First-principles data

We ran r2SCAN meta-GGA on La on Zr's site next to Y on Hf's site in HfZrO4 (Pc) (polar orthorhombic phase, Hf and Zr in alternate (001) planes, charge 0) (remark: such values missed their lab check, which had only other elements) and found that its initial-state Zr 3d BE shift vs. pristine bulk (one atom, 3.0 Å from defect center) is 0.00 eV.
When the complex formed by a niobium atom occupying a zirconium lattice site and a silicon atom occupying a zirconium lattice site in m-ZrO₂ (charge +1) is calculated with r2SCAN meta-GGA (remark: such values missed their lab check, which had only other elements), the initial-state Zr 3d BE shift vs. pristine bulk (one atom, 2.9 Å from defect center) is 0.41 eV, the initial-state Zr 3d BE shift vs. pristine bulk (one atom, 4.0 Å from defect center) is 0.40 eV, the initial-state Zr 3d BE shift vs. pristine bulk (one atom, 4.5 Å from defect center) is 0.45 eV and the initial-state Zr 3d BE shift vs. pristine bulk (one atom, 4.7 Å from defect center) is 0.06 eV.